According to rev-vdW-DF2, adsorbed SiH2SiH2 on the Ni-terminated δ-phase Ni2Si(100) slab (lattice parameters b < a < c) with a preadsorbed Si coverage of 13.4 nm⁻² (in-plane cell area 1.05 nm²) (remark: this method missed its lab check on clean surfaces; the surface itself rearranges) has a formation energy ΔEf with respect to gaseous SiH4 and H2 of -0.99 eV and a change in E_ads with respect to the pristine surface (positive = less strongly bound) of 1.52 eV.

At the HSE06 level, missing O atom near the interface of a HfSiO4 film on Si(001) (7.1 Å into the amorphous HfSiO4 from interface 1, the upper (001) face of Si against HfSiO4, at a site bonded to 2 Hf + 1 Si, Fermi level at the VBM of Si, against O2 molecules) (remark: one site in one model; a nearby site is lower; a lower state of another sort isn't counted; not converged with the cell's size; a lower structure may be missing; not checked against measurements) shows a formation energy (q = +2) of 4.09 eV.

At the optB88-vdW//rev-vdW-DF2 level, H* on Al/Ni-terminated NiAl(110) with 7.5 CH3* per nm² (in-plane cell area 0.94 nm²) (remark: the same calculation in rev-vdW-DF2 missed its lab check on clean surfaces; the layer rearranges into a lower form than its reference) shows an energy of formation from H2(g) of -0.29 eV and a change in E_ads with respect to the pristine surface (positive = less strongly bound) of -0.04 eV.

According to r2SCAN+rVV10//rev-vdW-DF2, adsorbed O atom on I-precovered Mo(110), I precoverage 6.2 × 10¹⁴ cm⁻² (in-plane cell area 1.12 nm²) (remark: the same calculation in rev-vdW-DF2 missed its lab check on clean surfaces) has a formation energy ΔEf with respect to gaseous H2O and H2 of -1.46 eV and a change in E_ads with respect to the pristine surface (positive = less strongly bound) of 0.45 eV.

According to RPBE//rev-vdW-DF2, CC(O)O on O/Ru(10-15) at an O precoverage of 14.8 atoms/nm² (in-plane cell area 1.35 nm²) (remark: the same calculation in rev-vdW-DF2 missed its lab check on clean surfaces; the layer rearranges into a higher form than its reference, and a lower one may exist; the search may have missed a lower arrangement of the layer) has a formation energy taking CH4(g), H2O(g) and H2(g) as reference states of 6.75 eV and a change in E_ads with respect to the pristine surface (positive = less strongly bound) of 3.74 eV.

According to rev-vdW-DF2, CH3CH(CH2)NCCH3 on the Co/Si-terminated (110) surface of CoSi2 (remark: this method missed its lab check) has a formation energy taking CH4(g), NH3(g) and H2(g) as reference states of 3.53 eV.

At the rev-vdW-DF2 level, MeCp-precovered Rh(211) (1.7 ligands/nm²) with adsorbed CH3O (in-plane cell area 1.78 nm²) (remark: this method missed its lab check on clean surfaces; the layer has a lower arrangement that the search missed) shows a formation energy taking CH4(g), H2O(g) and H2(g) as reference states of 0.49 eV.

At the HSE06 level, interstitial Cl in amorphous In-Ga-Zn oxide (In:Ga:Zn = 2:1:2) (mean over sites, Fermi level at the conduction band minimum, against ½Cl2) (remark: a learned potential made the glass; not checked against measurements) shows a defect formation energy, q = -1 of -0.71 eV.

According to RPBE//rev-vdW-DF2, NH2NH adsorbed on the Ir(100) surface (remark: the same calculation in rev-vdW-DF2 missed its lab check) has a formation energy ΔEf with respect to gaseous NH3 and H2 of 1.23 eV.

According to r2SCAN, interstitial O near the interface of amorphous HfO2 on amorphous In2O3 (2.9 Å into the amorphous In2O3 from interface 2, bonded to 1 Hf + 2 In at charge +1, bonded to 4 In at charge -2, Fermi level at the VBM of amorphous In2O3, against O2 molecules) (remark: one site in one model; the defect moves or rebonds away from this site; not checked against measurements) has a formation energy (q = 0) of 0.53 eV.

At the HSE06 level, near-interfacial O_i defect in an a-HfO2/a-InGaZnO4 stack (1.1 Å into the amorphous HfO2 from interface 2, bonded to 1 Hf + 1 O + 1 Zn at charge +2, bonded to 3 Hf at charge -2, Fermi level at the VBM of amorphous InGaZnO4, against O2 molecules) (remark: one site in one model; its depth differs with its charge; not checked against measurements) shows a formation energy (q = +2) of -1.36 eV and a formation energy (q = +1) of 0.23 eV.

According to optB88-vdW//rev-vdW-DF2, CHC(CH)O on the Al/Ru-terminated (110) surface of RuAl (remark: the same calculation in rev-vdW-DF2 missed its lab check) has a formation energy taking CH4(g), H2O(g) and H2(g) as reference states of 3.66 eV.

According to HISS, near-interfacial O_i defect in an a-Al2O3/a-InGa3Zn2O8 stack (0.2 Å into the amorphous Al2O3 from interface 1, bonded to 1 Ga + 1 O at charge +1, bonded to 2 Ga + 1 Zn at charge -2, Fermi level at the VBM of amorphous InGa3Zn2O8, against O2 molecules) (remark: one site in one model; its depth differs with its charge; not checked against measurements) has a formation energy (q = -1) of 3.68 eV and a formation energy (q = -2) of 6.16 eV.

According to HSE06, an O vacancy near the interface of HfO2 on Ge(001) (2.4 Å into the amorphous HfO2 from interface 1, the upper (001) face of Ge against HfO2, at a site bonded to 3 Hf, Fermi level at the VBM of Ge, against O2 molecules) (remark: one site in one model; a lower structure may be missing; not checked against measurements) has a formation energy (q = +2) of 2.16 eV.

At the rev-vdW-DF2 level, SiH3SiHSiH3 on C6H6-precovered (1.8 nm⁻²) Si-terminated tetragonal MoSi2(112) (in-plane cell area 1.65 nm²) (remark: this method missed its lab check on clean surfaces) shows a formation energy ΔEf with respect to gaseous SiH4 and H2 of -0.95 eV.

At the rev-vdW-DF2 level, Al(acac)I adsorbed on Al/Cu-terminated η2-CuAl(001) (axes b < c < a) (acac: acetylacetonate) (remark: this method missed its lab check) shows a ΔEf (vs. Al(s), CH4(g), H2O(g), HI(g), H2(g)) of 0.31 eV.

According to HISS, substitutional Al at the Si site near the interface between SiO2 and the polar faces of 4H-SiC (3.2 Å into the 4H-SiC from interface 1, the Si face, (0001), of 4H-SiC against SiO2, at a site bonded to 4 C, Fermi level at the VBM of 4H-SiC, against fcc Al and Si) (remark: one site in one model; a charge may be bound only by the small cell; a hybrid's energy for a metal is a doubtful reference; not checked against measurements) has a formation energy (q = 0) of 2.23 eV.

According to HISS, interstitial H near the interface of Al2O3 on Si(001) (0.2 Å into the amorphous Al2O3 from interface 1, the upper (001) face of Si against Al2O3, bonded to 1 O at charge +1, bonded to 1 Si at charge -1, Fermi level at the VBM of Si, against H2 molecules) (remark: one site in one model; its rebonding leaves an atom further out short of a bond; not checked against measurements) has a formation energy (q = 0) of 0.66 eV.

At the HISS level, interstitial O in non-crystalline In-Ga oxide of metal ratio In:Ga = 1:5 (site whose q = 0 relaxed structure is a peroxide, Ga–O distances 2.00 and 2.09 Å to one O and 1.87 and 1.99 Å to its partner, n-type limit with EF at the CBM, ½O2 reservoir) (remark: a learned potential made the glass; not checked against measurements, and a related check on crystals missed; one site in one model) shows a defect formation energy, q = -2 of -2.50 eV.

According to r2SCAN, self-trapped holes (a peroxide at charge +2) in amorphous In-Zn oxide (In:Zn = 5:1) (on atoms within a few Å of an O site at the top of the valence band, originally bonded to In at 2.16 Å, In at 2.16 Å, In at 2.25 Å, In at 2.49 Å, Fermi level at the conduction band minimum, against the perfect film) (remark: a learned potential made the glass; not checked against measurements, and a related check on crystals missed; a single hole may be bound too weakly; one site in one model; the holes would rather be in the valence band) has a defect formation energy, q = +1 of 1.07 eV.

According to r2SCAN+rVV10//rev-vdW-DF2, Zr(CH3)Cp2 adsorbed on Al-terminated D023-ZrAl3(110) (remark: the same calculation in rev-vdW-DF2 missed its lab check) has a formation energy referenced to solid Zr and gas-phase CH4 and H2 of 10.29 eV.

At the HSE06 level, H_O (one H on an O site) in amorphous In-W-Zn oxide with In:W:Zn = 3:1:2 (site-averaged, Fermi level at the conduction band minimum (n-type limit), ½O2 and ½H2 references) (remark: a learned potential made the glass; not checked against measurements; single trapped electrons weren't searched, and may be lower in hybrids) shows a defect formation energy, q = +1 of 3.37 eV.

At the optB88-vdW//rev-vdW-DF2 level, Ni(CH2CHCH) adsorbed on Ni/Si-terminated NiSi(010) (axes b < a < c) (remark: the same calculation in rev-vdW-DF2 missed its lab check) shows a formation energy referenced to solid Ni and gas-phase CH4 and H2 of 1.89 eV.

At the HSE06 level, a single F-for-O substitution in amorphous-phase InGaZnO4 (O site with d(O–Zn) = 1.96 Å and d(O–In) = 2.03, 2.08 Å in the defect-free cell, εF at CBM, μ = ½E(F2) and ½E(O2)) (remark: a learned potential made the glass; not checked against measurements; one site in one model) shows a defect formation energy, q = +1 of -0.93 eV.